gas-phase reaction YCl3(PMe3) → YCl3 + PMe3 by PBE0-D3(BJ) → interatomic distance from yttrium to the phosphorus atom of the leaving ligand in the reactant 2.827 angstrom, total Wiberg-Mayer bond index to the leaving ligand 0.55, relaxed force constant of the dissociating bond 77 N/m, q_Bader(leaving ligand) in the reactant 0.15 e, De to unrelaxed fragments 167 kJ mol⁻¹